Simulation summary

Within r²SCAN+rVV10, an N atom (in C6H18HfN3; bonded to 2 C and Hf) of the adsorbed product of the step Hf(NMe2)4 → Hf(NMe2)3* + NMe2* on bare Ta(110) (coverage 0.81 per nm²) (remark: the product may have lower forms) is found to have a shortest N–C bond length of 1.44 angstrom, a longest N–C bond of 1.45 angstrom, an interatomic distance between bonded N and Hf atoms of 2.03 angstrom and a z coordinate relative to the highest non-hydrogen atom of the slab without adsorbate of 4.0 angstrom.